Calculations on a defect pair of a Ge substitutional on Al and a Zr substitutional on Al (Ge_Al–Zr_Al) in sapphire (aluminum oxide) (charge +1, spin 1/2, about C3 symmetry, nucleus: O with 1 Ge at 1.82 Å and 3 Al at 1.88 to 2.06 Å, 1.82 Å from the atom with the most spin, mean of 3 alike) with r²SCAN on HSE06 geometries (remark: this charge is never the stable one) yield an electric quadrupole interaction constant eQV_zz/h of O-17 of -3.95 MHz and a Voronoi spin population of the atom of 0.051 electrons.
Calculations on Ir on Hf's site in monoclinic HfO2 [P21/c] (charge 0, spin 1/2, about C1 symmetry, nucleus: O with 3 Hf at 2.08 to 2.13 Å, 2.67 Å from the atom with the most spin) with r²SCAN on HSE06 geometries yield an electric quadrupole interaction constant eQV_zz/h of O-17 of 0.89 MHz and a Voronoi spin population of the atom of 0.073 electrons.
Calculations on a La substitutional on Zr (La_Zr) in zircon (ZrSiO4) (charge 0, spin 1/2, about C1 symmetry, nucleus: O with 1 Si at 1.66 Å and 2 Zr at 2.21 to 2.30 Å, 2.27 Å from the atom with the most spin) with DD-PBE0 on HSE06 geometries (remark: the defect's images may have set the spin's place; the sign means little, as η is near 1) yield an electric quadrupole interaction constant eQV_zz/h of O-17 of 4.12 MHz.
With DFT-HSE06, we obtain for a W substitutional on Hf (W_Hf) in HfZrO4 (HZO) [Pc, monoclinic] (polar orthorhombic phase, Hf and Zr in alternate (001) planes, charge -2, spin 1, about C1 symmetry, nucleus: O with 2 Zr at 2.12 to 2.24 Å, 1 W at 2.18 Å and 1 Hf at 2.24 Å, 2.18 Å from the atom with the most spin) (remark: this charge is never the stable one; the sign means little, as η is near 1) an electric quadrupole interaction constant eQV_zz/h of O-17 of 1.38 MHz and an asymmetry of the EFG tensor of 0.92.
Calculations on a Sc substitutional on Hf (Sc_Hf) in tetragonal HfSiO4 (hafnium silicate) [I41/amd, tetragonal] (charge 0, spin 1/2, about C1 symmetry, nucleus: O with 1 Si at 1.63 Å, 1 Sc at 2.17 Å and 1 Hf at 2.20 Å, 2.62 Å from the atom with the most spin) with PBEsol on HSE06 geometries (remark: a lower, rearranged state exists; the sign means little, as η is near 1) yield an electric quadrupole interaction constant eQV_zz/h of O-17 of 2.79 MHz.
With r²SCAN on HSE06 geometries, we obtain for a Mn substitutional on Ge (Mn_Ge) in rutile germania [P42/mnm, tetragonal] (charge 0, spin 3/2, about D2h symmetry, nucleus: O with 3 Ge at 1.87 to 1.91 Å, 3.45 Å from the atom with the most spin, mean of 4 alike) an electric quadrupole interaction constant eQV_zz/h of O-17 of 7.82 MHz and a Voronoi spin population of the atom of 0.005 electrons.
Calculations on a defect pair of a Si substitutional on Zr and an O interstitial (Si_Zr–O_i) in monoclinic zirconium dioxide [P21/c, monoclinic] (charge +1, spin 1/2, about C1 symmetry, nucleus: O with 1 O at 1.32 Å, 1 Si at 1.85 Å and 1 Zr at 2.71 Å, part of the defect and with the most spin) with r²SCAN on HSE06 geometries (remark: the sign means little, as η is near 1) yield an electric quadrupole interaction constant eQV_zz/h of O-17 of 11.6 MHz.
With r²SCAN on HSE06 geometries, we obtain for Mg on Si's site next to interstitial Cu in alpha-quartz SiO2 [P3221] (charge +2, spin 3/2, about C1 symmetry, nucleus: O with 1 Si at 1.63 Å, 1 Cu at 1.85 Å and 1 Mg at 1.92 Å, 3.13 Å from the atom with the most spin) an electric quadrupole interaction constant eQV_zz/h of O-17 of 4.05 MHz and a Voronoi spin population of the atom of 0.123 electrons.
Calculations on a defect pair of an Al substitutional on Ga and a Fe substitutional on Ga (Al_Ga–Fe_Ga) in beta-gallium(III) oxide [C2/m, monoclinic] (charge 0, spin 5/2, on the Ga site with 6 O at a mean 2.00 Å and the Ga site with 6 O at a mean 2.00 Å, about C1 symmetry, nucleus: O with 3 Ga at 1.86 to 2.08 Å and 1 Fe at 2.05 Å, 2.05 Å from the atom with the most spin) with r²SCAN on HSE06 geometries yield an electric quadrupole interaction constant eQV_zz/h of O-17 of -2.62 MHz and a Voronoi spin population of the atom of 0.096 electrons.
With r²SCAN on HSE06 geometries, we obtain for a defect pair of a Li substitutional on Mg and an O-site vacancy (Li_Mg–V_O) in periclase (magnesium oxide) (charge 0, spin 1/2, about C4v symmetry, nucleus: O with 5 Mg at 2.06 to 2.10 Å and 1 Li at 2.15 Å, 4.78 Å from the atom with the most spin, mean of 4 alike) an electric quadrupole interaction constant eQV_zz/h of O-17 of -0.52 MHz and a Voronoi spin population of the atom of 0.015 electrons.
With DD-PBE0 on HSE06 geometries, we obtain for a defect pair of an Ag substitutional on Zn and a Zn-site vacancy (Ag_Zn–V_Zn) in B4 zinc oxide (charge -2, spin 1/2, about Cs symmetry, nucleus: O with 4 Zn at 1.95 to 1.98 Å, 4.75 Å from the atom with the most spin, mean of 2 alike) an electric quadrupole interaction constant eQV_zz/h of O-17 of 0.53 MHz and a Voronoi spin population of the atom of 0.007 electrons.
With r²SCAN on HSE06 geometries, we obtain for a Co substitutional on Sn (Co_Sn) in tetragonal rutile tin dioxide (charge -1, spin 2, about D2h symmetry, nucleus: O with 1 Co at 2.01 Å and 2 Sn at 2.05 Å, 2.01 Å from the atom with the most spin, mean of 2 alike) an electric quadrupole interaction constant eQV_zz/h of O-17 of 5.94 MHz and a Voronoi spin population of the atom of 0.138 electrons.
With r²SCAN on HSE06 geometries, we obtain for Mn on Ti's site in tetragonal SrTiO3 [I4/mcm] (charge 0, spin 3/2, about C1 symmetry, nucleus: O with 1 Mn at 1.94 Å, 1 Ti at 1.94 Å and 3 Sr at 2.67 to 2.78 Å, 1.94 Å from the atom with the most spin) (remark: some of the distortion may be the host's own; its structure isn't quite that of the measured centre) an electric quadrupole interaction constant eQV_zz/h of O-17 of -3.71 MHz and a Voronoi spin population of the atom of 0.021 electrons.
With r²SCAN on HSE06 geometries, we obtain for a defect pair of a Ge substitutional on La and a Si substitutional on La (Ge_La–Si_La) in hexagonal lanthana (charge -1, spin 1/2, about C1 symmetry, nucleus: O with 3 La at 2.24 to 2.32 Å, 3.15 Å from the atom with the most spin) (remark: this charge is never the stable one) an electric quadrupole interaction constant eQV_zz/h of O-17 of 1.09 MHz and a Voronoi spin population of the atom of 0.025 electrons.
Calculations on a Te substitutional on O (Te_O) in c-indium(III) oxide (charge +1, spin 1/2, about C1 symmetry, nucleus: O with 4 In at 2.14 to 2.28 Å, 3.36 Å from the atom with the most spin) with r²SCAN on HSE06 geometries (remark: this charge is never the stable one) yield an electric quadrupole interaction constant eQV_zz/h of O-17 of -2.01 MHz and a Voronoi spin population of the atom of 0.061 electrons.
Calculations on an Os substitutional on Ti (Os_Ti) in rutile titanium dioxide (charge +1, spin 3/2, about D2h symmetry, nucleus: O with 3 Ti at 1.89 to 2.01 Å, 4.61 Å from the atom with the most spin, mean of 4 alike) with PBEsol on HSE06 geometries (remark: the sign means little, as η is near 1) yield an electric quadrupole interaction constant eQV_zz/h of O-17 of 1.04 MHz.
With DFT-HSE06, we obtain for a Si substitutional on Y (Si_Y) in cubic yttria (charge 0, spin 1/2, on the Y site with 6 O at a mean 2.28 Å, about C1 symmetry, nucleus: O with 4 Y at 2.21 to 2.30 Å, 4.17 Å from the atom with the most spin) (remark: this charge is never the stable one; the sign means little, as η is near 1) an electric quadrupole interaction constant eQV_zz/h of O-17 of 0.80 MHz and an asymmetry of the EFG tensor of 0.92.